Compound	Space group	System	Functional	Remark	Result
gas-phase addition Mo((CH3)3CN)2(N(CH3)2)2 + NH3 → Mo((CH3)3CNH)((CH3)3CN)(N(CH3)2)2(NH2)	-	-	ωB97X-D3(BJ)	-	Hirshfeld charge on the Mo in the first reactant 0.76 e; H-N distance (reacting bond in the second reactant) 1.01 Å; H-N Mayer bond order (reacting bond in the second reactant) 1.00
amorphous oxide with a metal composition of In:Ga:Zn = 1:3:6	-	Ga atom (neighbours O at 1.83, 1.83 and 1.90 Å; nearest metal Zn at 2.79 Å; 1.55 Å from the defect) with the most spin in its sphere at an O vacancy (charge +1; the missing O was bonded to 1 Ga and 3 Zn; nearest metals Ga at 1.6 Å, Zn at 2.0 Å, Zn at 2.0 Å, Zn at 2.6 Å and Zn at 3.5 Å)	HSE06 on r2SCAN geometries	not checked against measurements; a learned potential made the glass; this method's Ga and In couplings were 30 to 70% too small in two measured radicals; the isotropic part lacks core polarization; this form is never the stable one in HSE06	isotropic ⁶⁹Ga hyperfine coupling 1700 MHz; principal ⁶⁹Ga hyperfine value (smallest in size) 1623 MHz; principal ⁶⁹Ga hyperfine value (middle in size) 1623 MHz; principal ⁶⁹Ga hyperfine value (largest in size) 1853 MHz
an N dangling bond (backed by two Si) near the interface of Si3N4 on the polar faces of Al0.25Ga0.75N	-	2.7 Å into the amorphous Si3N4 from interface 1, the metal face, (0001), of Al0.25Ga0.75N against Si3N4, total charge 0, reaction: N• + H2 → N-H + H	r2SCAN+rVV10 + transition-state theory with a kT/h prefactor	one path at one site in one model; the released atom ends up bonded, not free; not checked against measurements	log10 of the zero-point-corrected forward rate per second (at 125 °C) 10.6; log10 of the zero-point-corrected forward rate per second (at 400 °C) 11.8; log10 of the zero-point-corrected reverse rate per second (at 125 °C) -6.8; log10 of the zero-point-corrected reverse rate per second (at 400 °C) 1.5
ZrO2/SiO2 (IL)/Si(001)	-	O atom (bonded to 3 Zr at 2.08 to 2.17 Å; 4.4 Å into the amorphous ZrO2 from the SiO2/ZrO2 interface nearest the channel's upper face) in a stack	PBEsol ΔSCF on HSE06 geometries	atoms' shifts narrowly missed their lab check; one small model of the interface; a final state kept from drawing electrons into an empty level; includes this model's interface dipole	core-level O 1s binding-energy shift (relative to the mean line inside the amorphous SiO2 on the channel's upper face) -1.76 eV; initial-state part of the O 1s shift (relative to the mean line inside the amorphous SiO2 on the channel's upper face) -0.26 eV; final-state (screening) part of the O 1s shift (relative to the mean line inside the amorphous SiO2 on the channel's upper face) -1.50 eV
amorphous InGaZnO4 of low density (5.53 g/cm³)	-	Zn atom (neighbours O at 2.01, 2.02, 2.03 and 2.47 Å; H at 1.71 Å; nearest metal Zn at 2.81 Å; 1.71 Å from the defect) at interstitial H (charge -1; as H on metal; nearest metals Zn at 1.7 Å, In at 1.9 Å, Zn at 2.9 Å, In at 2.9 Å and In at 3.4 Å)	HSE06 on r2SCAN geometries	such values missed their lab check; a learned potential made the glass; usually not the lowest form at this charge	quadrupole coupling C_Q of ⁶⁷Zn -19.3 MHz; field-gradient asymmetry η 0.61
hydroxylated monoclinic ZrO2(-111), with 4.5 bridging OH per nm², carrying the product of O-H* + Ru(tmm)(CO)3 → O-Ru(CO)3(tmm·H)*	-	reaction Ru(CO)3(tmm·H)* + H2 → Ru(CO)2(tmm·H)(H2)* + CO, supercell area 1.33 nm², p_gas = 10 Pa	transition-state theory on HSE06-D3(BJ)//r2SCAN+rVV10	not checked against measurements; a lower path may exist; the ligand could probably leave far faster unaided	log10 of the net rate per site in s⁻¹, ignoring competing reactions (150 °C) -5.6; log10 of the net rate per site in s⁻¹, ignoring competing reactions (250 °C) -3.5; log10 of the net rate per site in s⁻¹, ignoring competing reactions (350 °C) -2.1; log10 of the net rate per site in s⁻¹, ignoring competing reactions (450 °C) -1.1
an isolated pair of neutral Ar and Cs atoms	-	lowest electronic state found, relative to the separate atoms	scalar-relativistic Hartree-Fock	not checked against measurements	interaction energy (0.6 Å apart) 1017.5 eV; interaction energy (0.7 Å apart) 622.2 eV; interaction energy (0.8 Å apart) 409.3 eV; interaction energy (0.9 Å apart) 281.4 eV; interaction energy (1 Å apart) 198.9 eV; interaction energy (1.1 Å apart) 141.1 eV
clean (110) surface of tungsten	-	surface W atom (bonded to 10 W, and to Cl of the adsorbate; level with the adsorbate-free surface's top heavy atom; one of 3 alike) beside the adsorbed product of the step SiH2Cl2 → SiH2Cl* + Cl*, adsorbed at a surface density of 0.88 × 10¹⁴ per cm²	r2SCAN+rVV10	the product may have lower forms	shortest bond length W-W 2.69 Å; longest bond length W-W 3.20 Å; bond length W-Cl (to the adsorbate) 2.57 Å
a free-standing (001) film of 5 cation layers cut from polar orthorhombic (Pca21) Hf0.5Zr0.5O2	-	polar axis c, Hf and Zr in alternate planes, bare, faces named by its polarization as cut	r2SCAN+rVV10	not checked against measurements; the film left that phase as it relaxed, and what it became depends on the search	spacing between cation layers 1 and 2 (counted from the polarization's positive face) 2.662 Å; spacing between cation layers 2 and 3 (counted from the polarization's positive face) 2.658 Å; spacing between cation layers 3 and 4 (counted from the polarization's positive face) 2.635 Å; spacing between cation layers 4 and 5 (counted from the polarization's positive face) 2.724 Å
gas-phase reaction Zn(OMe)2 + HF → ZnF(OMe) + MeOH	-	-	r2SCAN-D4//PBE0-D3(BJ)	not checked against measurements	reaction enthalpy at 298 K -36.7 kJ/mol
CaPd3O4	Pm-3n, cubic	r2SCAN-relaxed structure	r2SCAN + spin-orbit coupling	it has a gap, or nearly one, in some functional, so may be no metal	mean Fermi velocity 1.85 ×10⁵ m/s
GeF(OH)2 → GeF(OH) + OH (gas phase)	-	-	r2SCAN-D4//ωB97X-D3(BJ)	not checked against measurements	bond dissociation energy at 0 K 2.10 eV
alpha-quartz SiO2	P3_221, trigonal	vanadium substituting for silicon, charge 0, spin 1/2, about C2 symmetry, nucleus: V with 4 O at 1.76 to 1.77 Å, part of the defect and with the most spin	DD-PBE0 on HSE06 geometries	-	net spin on the atom (in its Voronoi cell) 0.934 electrons
the second intermediate in the aqueous cleavage of the Si-Si bond of SiF-Si across the dimer of a nine-atom cage cut from Si(100) and capped with H (a cluster model of silicon) by HF	-	3 further explicit waters, etchant at 1 mol/L, associative path; at this point: with the bond broken and a new group on the center	ωB97M-V/SMD//B3LYP-D4	-	intrinsic atomic orbital charge on the central Si 1.16 e; intrinsic atomic orbital charge on the leaving Si -0.40 e
Si-I	-	complex formed by a substitutional sulfur dopant and a fluorine interstitial defect, lowest-energy structure taken separately for each charge	DD-r2SCAN	-	lowest principal value of the elastic dipole (positive if it expands the crystal) (charge 0) -0.9 eV; middle principal value of the elastic dipole (positive if it expands the crystal) (charge 0) 1.1 eV; highest principal value of the elastic dipole (positive if it expands the crystal) (charge 0) 17.5 eV
reaction MoO2(CH3)Cl* + H* → MoO2Cl* + CH4* on the Mo(321) surface	-	-	rev-vdW-DF2	this method missed its lab check; the saddle is only one stage's, and another may be higher; DFT didn't follow the whole path	activation barrier from the separately adsorbed reactants 1.26 eV